Computed values

Compound & Case & Functional & Remark & Transition level above valence band of bixbyite In2O3 (+3/+1) [eV] \\
\hline
near-interface O vacancy with H incorporated in an amorphous Al$_2$O$_3$/bixbyite In$_2$O$_3$(001) stack & 1.9 Å deep in a-Al$_2$O$_3$, measured from interface 1 & HSE06 & one site in one model; one charge is only metastable; the passivant doesn't stay bonded at the defect; includes a wider rearrangement of the stack; its depth differs with its charge; this method missed its lab check & 3.75 \\